Computed values

SiGe5N8 in R-3m by HSE06@PBE => computed minimum direct band gap 3.374 eV
ZrAl2SrO6 in R32 by SCAN => computed minimum direct band gap 4.038 eV
NaSnP in P63mc, +3% biaxial strain in the (10-10) plane, other dimensions held by RPBE => computed minimum direct band gap 0.644 eV
HfCs2F6 in P-3m1 by PBEsol => computed minimum direct band gap 7.442 eV